First-principles data

hafnium tantalum nitride (HfTa<sub>2</sub>N) (P4/nmm)
functional: r2SCAN meta-GGA
heat of formation: -0.91 eV per atom